| formula | symmetry | case | functional | remark | energy of formation [eV] |
|---|---|---|---|---|---|
| V6WGe | Pm-3 | neutral vanadium antisite on the Ge site, 32-site supercell, all Δμ = 0 relative to the elemental phases | HSE06 hybrid DFT | doubtful: it includes the strain energy of another functional's geometry | 1.71 |
| ordered BaMg2Sn1.5Ge0.5 | P-4m2 | neutral vacancy on the Sn sublattice (V_Sn) (4-fold site), 30-site supercell, all Δμ = 0 relative to the elemental phases | HSE06 hybrid DFT | doubtful: it includes the strain energy of another functional's geometry | 0.72 |
| IrPt7 | Fm-3m | neutral vacancy on the Ir sublattice (V_Ir), 32-site supercell, μ_Pt at the Pt-rich limit | HSE06 hybrid DFT | doubtful: it includes the strain energy of another functional's geometry | 1.31 |
| NaLaNiWO6 | P21/m | neutral vacancy on the O sublattice (V_O) (site 4 of 4), 40-site supercell, all Δμ = 0 relative to the elemental phases | HSE06 hybrid DFT | doubtful: it includes the strain energy of another functional's geometry | 5.97 |
| ordered AlP0.2As0.4Sb0.4 | R3m | neutral vacancy on the Al sublattice (V_Al) (site 4 of 5), 70-site supercell, all Δμ = 0 relative to the elemental phases | DFT-LDA | doubtful: it includes the strain energy of another functional's geometry | 3.78 |
| CoNi14Cu | Amm2 | neutral Ni vacancy (site 2 of 7), 48-atom cell, from the pure elements | DFT (PBEsol) | - | 1.57 |
| Fe7B3 | P63mc | neutral C interstitial defect (C_i), 40-site supercell, μ_Fe at the Fe-rich limit | DFT-LDA | doubtful: it includes the strain energy of another functional's geometry | -0.04 |
| MgGa5 | R32 | neutral vacancy on the Ga sublattice (V_Ga) (next to 10 Ga and 2 Mg), 24-site supercell, μ_Ga at the Ga-rich limit | HSE06 hybrid DFT | doubtful: it includes the strain energy of another functional's geometry | 0.23 |
| BaMoSbO6 | P312 | neutral Ba self-interstitial (Ba_i), 27-site supercell, all Δμ = 0 relative to the elemental phases | HSE06 hybrid DFT | doubtful: it includes the strain energy of another functional's geometry | 1.79 |
| ordered Ga0.25Al0.75P0.5As0.5 | R3m | neutral vacancy on the Ga sublattice (V_Ga), 32-site supercell, all Δμ = 0 relative to the elemental phases | r2SCAN meta-GGA | - | 4.68 |
| Cr3B2 | P4/mbm | neutral H interstitial defect (H_i), 30-site supercell, μ_B at the B-rich limit | WC | doubtful: it includes the strain energy of another functional's geometry | 0.46 |
| La7YCo3 | P3 | neutral vacancy on the Co sublattice (V_Co), 33-site supercell, all Δμ = 0 relative to the elemental phases | mBEEF | doubtful: it includes the strain energy of another functional's geometry | 0.02 |
| Co7Pd | P-6m2 | neutral vacancy on the Co sublattice (V_Co) (site 1 of 3), 24-site supercell, μ_Co at the Co-rich limit | r2SCAN meta-GGA | - | 1.84 |
| Y3RhZn2 | P4/mmm | neutral Y vacancy (8-fold site), 24-atom cell, from the pure elements | r2SCAN meta-GGA | - | 2.43 |
| MgMnHfSe4 | Imma | neutral vacancy on the Mn sublattice (V_Mn), 28-site supercell, all Δμ = 0 relative to the elemental phases | DFT (PBEsol) | - | 0.79 |
| K2YSbS4 | P2/m | neutral vacancy on the S sublattice (V_S) (next to 2 Sb and 1 Y), 32-site supercell, all Δμ = 0 relative to the elemental phases | r2SCAN+D3(BJ) | - | 3.05 |